First-principles data

When CaLaZn (I4mm) is calculated with SevenNet-l3i5 (machine-learned potential), the volume per atom is 30.9 Å³/atom. When Ti4Zr (I4/m) is calculated with DFT (r2SCAN), the volume per atom is 18.5 Å³/atom.